compound & symmetry & theory & Δa/a$_{0}$ in percent at a ΔV/V$_{0}$ of 1% & relative change in cell parameter c (%) for a relative volume change of 1% \\
\hline
chalcopyrite InGaP2 & I-42d & r2SCAN & 0.33 & 0.34 \\